DFT results

r2SCAN+rVV10 predicts that Sb4Se3Te3 (space group P-1) (remark: doubtful: it includes the strain energy of another functional's geometry) has a ΔE_f of -0.19 eV atom⁻¹.
PBE predicts that the (11-20) surface of Sn2SSe (space group R-3m) (4.1 Å film) has an ionization potential (IP) of 4.90 eV.
LDA predicts that a sheet of VSe₂ (space group P3̄m1, no. 164) (4-layer slab) (remark: not the ground state) has a net magnetization of 0.00 μB per atom.
PBE predicts that YScAl2O6 (space group R32) has an average electronic part of the relative permittivity of 4.445, a mean long-wavelength refractive index of 2.108 and an optical birefringence (extraordinary minus ordinary) of -0.060.
r2SCAN predicts that a (010) slab of BGaAlP₃ (space group Imm2, no. 44) (3.6 Å thick) (remark: doubtful: it includes the strain energy of another functional's geometry) has a surface energy of 0.71 J/m2.
RPBE gives a substitutional potassium impurity at the barium site (site 1 of 2) in Ba₃HfTi₂O₉ (space group Pmm2, no. 25) (1 out of 6) (remark: doubtful: it includes the strain energy of another functional's geometry) a ΔE_sub of 3.79 eV.
PBE gives a neutral missing germanium atom in Si₄GeC₃ (space group P4̄3m, no. 215) (supercell size: 32 atoms) a mean outward NN displacement Δr around the defect of -0.117 angstrom and a maximum host-atom displacement Δr_max of 0.117 angstrom.
PET-MAD-S 1.6+D3(BJ) (machine-learned potential) gives a neutral missing tellurium atom (site 2 of 2) in Mo₄S₃Se₃Te₂ (space group Pm, no. 6) (supercell size: 24 atoms, reference: pure elements) a ΔE_f of 1.61 eV.